Calculated properties

tetragonal MnTi4O10 (I4_1/a) by r²SCAN → site magnetic moment (max.) 2.46 μ_B, μ_0M_s 0.00 T, energy gain of the FM state over the most stable alternative spin configuration -3 meV per magnetic atom
CrRu12Ge10As (P3) by r2SCANh → site magnetic moment (max.) 3.01 μ_B, μ_0M_s 0.00 T, energy gain of the FM state over the most stable alternative spin configuration -5 meV per magnetic atom